First-principles data

With r2SCAN, we obtain for La2Ga3C (lanthanum gallium carbide) in Imm2 a cell volume per atom of 20.6 Å³ per atom. Calculations on Ba5CaGa2O2 in I4/mmm with r2SCAN yield a calculated density of 4.922 g/cc, a mean nearest-neighbour (NN) spacing of 2.812 angstrom, a cell length a of 7.790 angstrom, a c-axis lattice parameter of 9.986 angstrom, an avg. distance from Ca to its 2 NNs of 2.327 angstrom and an avg. distance from Ba to its 2 NNs of 2.741 angstrom. With r2SCAN, we obtain for ZrPd2Au intermetallic in I4/mmm a cell volume per atom of 16.7 Å³ per atom. With sX-LDA, we obtain for NiRhF6 (nickel rhodium fluoride) in R-3 (+1.2% (0001) biaxial strain) a magnetic moment per atom of 0.38 Bohr magnetons per atom. With r2SCAN, we obtain for SrLaAuSTe2 in Cmcm (+1.6% (001) biaxial strain) a cell volume per atom of 30.1 Å³ per atom. With r²SCAN+D3(BJ), we obtain for ScAlCl6 (scandium aluminum chloride) in C2 (remark: without LO-TO splitting) a highest Γ-point phonon frequency of 399 cm-1. With r2SCAN, we obtain for In4GaN5 (indium gallium nitride) in R-3m (remark: doubtful) a harmonic mean of the directional hole effective masses of 0.616 m0. Calculations on MgHgTe2 in P3m1 with SG4 yield an electron effective mass m* of 0.04 m0. Calculations on WNbGeSi3 in Cm with PBEsol yield a cell volume per atom of 14.3 Å³ per atom. With r2SCAN, we obtain for MnCo3 intermetallic in Pm-3m a lowest optical phonon frequency at Γ (imaginary shown as negative) of 204.4 cm-1. With r2SCAN, we obtain for ZrTaSnS6 (zirconium tantalum tin sulfide) in P3m1 (remark: doubtful: it includes the strain energy of another functional's geometry) an enthalpy of formation of -1.14 eV atom⁻¹. Calculations on BaY2S2Se2 in Cccm with PBEsol yield a lowest optical phonon frequency at Γ (imaginary shown as negative) of -60.17 cm-1, a mean high-frequency relative permittivity of 5.696 and a long-wavelength refractive index n∞ averaged over polarisation directions of 2.387. Calculations on MgZn2Sb2 (magnesium zinc antimonide) in P-3m1 with HSE06 yield an enthalpy of formation of -0.22 eV atom⁻¹. When HgCl (I4/mmm) is measured, the band gap is 3.5 eV. Calculations on calomel (mercury monochloride) with PBEsol+D3(BJ) yield a calculated energy band gap of 2.00 eV. With PBEsol, we obtain for AuP (gold phosphide) in Imma an enthalpy of formation of -0.07 eV atom⁻¹. Calculations on TiBiSe2 (titanium bismuth selenide) in P-6m2 with PBEsol yield a K0 of 64 GPa. Calculations on SbCrO3 in R3c with PBEsol yield a highest spin moment of any atom of 2.362 μ_B. With HSE06, we obtain for Cu2CdSiSeTe3 in Cm (-1% [100] uniaxial strain) a calculated minimum direct band gap of 1.282 eV, an E_strained − E_unstrained of 0.542 meV/atom and a tension-positive uniaxial stress of -0.647 GPa. Calculations on Sc2Te (scandium telluride) in I4/mmm (-1.5% (001) biaxial strain) with HSE06 yield a cell volume per atom of 22.0 Å³ per atom. Calculations on CdHg3SSeTe2 in Amm2 with Stillinger-Weber (force field) yield a polycrystalline transverse sound velocity of 1.575 km/s and a Debye temperature (elastic) of 169.2 K. Calculations on Sc2Zr2CoNiZn2 in I4mm with HSE06 yield a cell volume per atom of 17.2 Å³ per atom. With PET-OMat-S (machine-learned potential), we obtain for MnFe2Si in Fm-3m (+1.5% uniaxial strain along [001]) a lowest optical phonon frequency at Γ (imaginary shown as negative) of 256.2 cm-1. With BEEF-vdW, we obtain for NaBeAs in P63/mmc a calculated energy band gap of 1.44 eV. With BEEF-vdW, we obtain for AgZr2Al intermetallic in P4/mmm (remark: without LO-TO splitting) a highest Γ-point phonon frequency of 298 cm-1.